DFT results

[MACE-MPA-0 (machine-learned potential)] B1 indium(III) nitride, (110) slab, film 4.9 angstroms in thickness: surface energy = 1.56 J/m2
[PET-MAD-S 1.6 (machine-learned potential)] ordered CoGe₀.₅Si₀.₅ in P2₁, monoclinic, (100) slab, film 9.1 angstroms in thickness: surface energy = 1.53 J/m2
[PBEsol] TlBiS2 in R-3m, (11-20) surface, 6.1 Å film: ⟨dNN⟩ = 2.827 Å, film thickness t from the outermost nuclear positions = 4.087 Å, min. internuclear distance = 2.724 Å
[PBEsol] ordered Ga₁.₅Al₁.₅PN₂ in Cm, monoclinic, C-on-P substitution (next to 3 Al and 1 Ga), 1-in-6 replacement: unit cell dimension a = 5.772 Å, b-axis lattice constant = 10.10 Å, unit cell dimension c = 5.379 Å, mean dopant-site bond length (CN = 4) = 2.019 Å, relative variation of the volume per atom = -2.605 %